When an O atom (bonded to 1 In, 1 Ga and 2 Zn; 3.68 Å from the defect) at an O vacancy (charge +2; the missing O was bonded to 2 In and 1 Zn; nearest metals Zn at 2.0 Å, In at 2.1 Å, In at 2.3 Å, Zn at 2.7 Å and Zn at 3.1 Å) in InGaZnO4 with an amorphous structure is calculated with HSE06 on r2SCAN geometries (remark: such values missed their lab check; a learned potential made the glass; the sign means little, as η is near 1), the ¹⁷O quadrupole coupling C_Q (eQV_zz/h) is 2.39 MHz. When the reaction O-[C3H9Si]* + Ru(EtCp)2 → O-Ru(EtCp)* + [C3H9Si]EtCp (Ru(EtCp)2 = bis(ethylcyclopentadienyl)ruthenium) at a full inhibitor layer of (dimethylamino)trimethylsilane (bound by SiMe3(NMe2) + H* → SiC3H9* + C2H7N; 2.5 per nm²), less one molecule per cell, on alpha-cristobalite SiO2(101) with 4.9 surface hydroxyls per nm² present as single silanols (lateral cell area: 1.63 nm²) is calculated with HSE06-D3(BJ)//r2SCAN+rVV10 (remark: not checked against measurements; the separated products may be too high), the ΔE_r for non-interacting reactants going to non-interacting products is 3.47 eV.